Calculated properties

| Compound | Symmetry | Theory | Cell volume per atom [Å³ per atom] |
|---|---|---|---|
| Zr4Sb2AsP | #164 | r²SCAN | 22 |
| C12H8CuMo3N4O11 | P-1 | r2SCAN+rVV10 | 11 |